Calculated properties

| formula | space group | case | method | remark | result |
|---|---|---|---|---|---|
| 4H-SiC | P63mc | F on C's site next to a vacancy of Si, in its lowest form at each charge | r²SCAN | not checked against measurements | relaxation volume of the defect with charge 0 3.6 Å^3; slope of the defect formation energy versus biaxial strain in the (001) plane (tensile positive) for charge state 0 -55 meV/%; rate of change of the formation energy with uniaxial-stress tensile strain along [100], q = 0, lowest value over orientations -44 meV/%; highest slope of formation energy vs. tensile strain among defect orientations, uniaxial stress along [100], charge 0 15 meV/% |
| aluminium | No. 225 | Al-site Ta at the (111) ISF | r2SCAN (VASP) | - | relaxation volume Ω_rel in the bulk-like region distant from the fault 1.3 Å^3 |
| alpha-titanium | No. 194 | substitutional Zn | r²SCAN | the same calculation in PBEsol missed its lab check | relaxation volume -4.0 Å^3; dE_f/dε for biaxial strain in the (001) plane, tension positive 53 meV/%; ∂E_form/∂ε for [100] uniaxial loading with free lateral relaxation, tensile strain positive 16 meV/% |
| elemental silicon | No. 227 | Si-site Al at the (111) ISF, 0 charge state, its own carrier present, heavy-doping regime | r2SCAN (VASP) | - | relaxation volume Ω_rel in the bulk-like region distant from the fault 5.2 Å^3 |
| FeSi-type cobalt monosilicide | - | Mg substitutional on Co | GGA-PBEsol | not checked against measurements | relaxation volume 8.4 Å^3; dE_f/dε for biaxial strain in the (001) plane, tension positive -154 meV/%; ∂E_form/∂ε for [100] uniaxial loading with free lateral relaxation, tensile strain positive -55 meV/% |
| wurtzite GaN | P63mc | interstitial Ni, in its lowest form at each charge | r²SCAN | not checked against measurements | trace of the relaxation volume tensor for q = +1, EF at the VBM 12.2 Å^3; defect relaxation volume in charge state +1 at EF = E_CBM 17.9 Å^3; biaxial strain coefficient of the formation energy ((001) plane, tensile strain positive) in charge state +1, Fermi energy at the valence-band maximum -243 meV/%; dE_f/dε for uniaxial stress ∥ [100] (ε > 0 in tension, q = +1, EF = E_VBM, min. over orientations) -87 meV/%; max ∂E_form/∂ε for [100] uniaxial stress, tension positive, maximum taken over orientations, charge state q = +1, εF = VBM -71 meV/% |
| bixbyite indium sesquioxide | No. 206 | Li at an interstitial site, lowest-energy structure on the migration pathway | r²SCAN | not checked against measurements | trace of the relaxation volume tensor for q = +1, EF at the VBM 5.9 Å^3; defect relaxation volume in charge state +1 at EF = E_CBM 11.3 Å^3 |
| c-boron nitride | - | vacancy–Ga complex (v(B)–Ga(B)), lowest-energy structure on the migration pathway | r²SCAN | not checked against measurements | trace of the relaxation volume tensor for q = -3, EF at the VBM 13.3 Å^3; defect relaxation volume in charge state -3 at EF = E_CBM 11.7 Å^3 |
| tetragonal moly disilicide | - | Y substitutional on Mo | GGA-PBEsol | not checked against measurements | relaxation volume 13.4 Å^3; dE_f/dε for biaxial strain in the (001) plane, tension positive -223 meV/%; ∂E_form/∂ε for [100] uniaxial loading with free lateral relaxation, tensile strain positive -83 meV/% |
| wurtzite ZnO | P63mc | interstitial In, in the lowest form on its migration path | HSE06 | depends on the cell's size; not checked against measurements | trace of the relaxation volume tensor for q = +3, EF at the VBM 25.4 Å^3; defect relaxation volume in charge state +3 at EF = E_CBM 33.2 Å^3 |
| β-trisilicon tetranitride | - | B at an interstitial site, lowest-energy structure on the migration pathway | HSE06 | not checked against measurements | trace of the relaxation volume tensor for q = +1, EF at the VBM 6.5 Å^3; defect relaxation volume in charge state +1 at EF = E_CBM 8.7 Å^3 |
| monoclinic zirconium oxide | No. 14 | C–C complex (C(O)–C(O)), lowest-energy configuration for each charge state | HSE06 | not checked against measurements | trace of the relaxation volume tensor for q = +2, EF at the VBM 3.8 Å^3; defect relaxation volume in charge state +2 at EF = E_CBM 2.7 Å^3; biaxial strain coefficient of the formation energy ((001) plane, tensile strain positive) in charge state +2, Fermi energy at the valence-band maximum -57 meV/%; linear coefficient of E_f(ε) for uniaxial stress in the [100] direction, ε > 0 in tension, charge state +2, εF at the VBM -8 meV/% |
| β-gallia | No. 12 | Pd substitutional on Ga, lowest-energy configuration for each charge state | HSE06 | not checked against measurements | relaxation volume of the defect with charge 0 4.3 Å^3 |
| hafnium zirconate | No. 7 | As at an interstitial site, alloy with ordered site occupancies, in the most stable geometry found along its diffusion pathway | r²SCAN | a rival form or path lies close; not checked against measurements | trace of the relaxation volume tensor for q = -1, EF at the VBM 23.1 Å^3; defect relaxation volume in charge state -1 at EF = E_CBM 21.0 Å^3 |
| baddeleyite-type hafnium dioxide | - | F–F complex (F(O)–F(O)), lowest-energy configuration for each charge state | HSE06 | not checked against measurements | relaxation volume of the defect with charge 0 -2.8 Å^3; slope of the defect formation energy versus biaxial strain in the (001) plane (tensile positive) for charge state 0 43 meV/%; dE_f/dε (uniaxial stress ∥ [100], tensile ε > 0, q = 0) 84 meV/% |
| wurtzite AlN | P63mc | C on N's site next to Li on Al's site, in its lowest form at each charge | DD-r2SCAN | not checked against measurements | trace of the relaxation volume tensor for q = -2, EF at the VBM 7.7 Å^3; defect relaxation volume in charge state -2 at EF = E_CBM -6.3 Å^3; biaxial strain coefficient of the formation energy ((001) plane, tensile strain positive) in charge state -2, Fermi energy at the valence-band maximum -452 meV/%; linear coefficient of E_f(ε) for uniaxial stress in the [100] direction, ε > 0 in tension, charge state -2, εF at the VBM -161 meV/% |
| face-centered cubic cobalt metal | - | substitutional Cr | RPBE | this method missed its lab check | relaxation volume 0.7 Å^3; dE_f/dε for biaxial strain in the (111) plane, tension positive -11 meV/%; ∂E_form/∂ε for [100] uniaxial loading with free lateral relaxation, tensile strain positive -2 meV/% |
| Cu | Fm-3m | Cu vacancy at the coherent twin boundary on (111) | r²SCAN | - | relaxation volume Ω_rel in the bulk-like region distant from the fault -3.8 Å^3 |
| Ti2AlC | No. 194 | H bound to the Al vacancy, H coordinated by 3 Ti | r²SCAN | rough, from a coarse k-mesh | relaxation volume -1.4 Å^3 |
| zinc-blende SiGe | - | missing Si atom, ordered alloy, lowest-energy configuration for each charge state | HSE06 | the spin is unsure; not checked against measurements | relaxation volume of the defect with charge 0 -18.1 Å^3; minimum dE_f/dε over defect orientations for biaxial tensile strain in the (001) plane, charge state 0 26 meV/%; (dE_f/dε_∥)_max over orientations, (001) biaxial strain, tension positive, q = 0 320 meV/%; rate of change of the formation energy with uniaxial-stress tensile strain along [110], q = 0, lowest value over orientations 12 meV/%; highest slope of formation energy vs. tensile strain among defect orientations, uniaxial stress along [110], charge 0 154 meV/% |
| ruthenium monoaluminide | No. 221 | C at an interstitial site | r²SCAN | - | relaxation volume V_rel calculated with a supercell of 216 lattice sites 8.8 Å^3; shortest defect–Al distance 1.93 Å; Bader charge on the C point-defect atom -1.61 e |
| molybdenum | No. 229 | O at a vacancy trap site, O coordinated by 5 Mo | r²SCAN | rough, from a coarse k-mesh | relaxation volume -3.5 Å^3 |
| InGaZnO4 | P2/m | interstitial F next to interstitial H, with its cations ordered, in its lowest form at each charge | r²SCAN | not checked against measurements | relaxation volume of the defect with charge 0 12.4 Å^3; slope of the defect formation energy versus biaxial strain in the (001) plane (tensile positive) for charge state 0 -240 meV/%; dE_f/dε (uniaxial stress ∥ [100], tensile ε > 0, q = 0) -70 meV/% |
| rutile tin(IV) oxide | No. 136 | Co at an interstitial site, lowest-energy structure on the migration pathway | r²SCAN | not checked against measurements | trace of the relaxation volume tensor for q = +2, EF at the VBM 8.7 Å^3; defect relaxation volume in charge state +2 at EF = E_CBM 25.8 Å^3 |